Calculated properties

SCAN+rVV10 gives O4SnZn2 (Cmmm, #65) (remark: doubtful: it includes the strain energy of another functional's geometry) a formation energy from the elements of -1.74 eV/atom.